C₁₁H₁₂FIN₄O₃ [#1] / HSE06+D3 / electron band mass 1.85 m₀